Formula  Case  Method  Remark  Segregation energy from a substitutional site in bulk Cu (negative if bound) [eV]
Sc at the Cu Σ11 (113) symmetric tilt GB with [11̄0] tilt axis (fcc)  on the Cu site under the strongest compression, 1 solute/0.85 nm²  DFT-r2SCAN  this method missed its lab check  0.03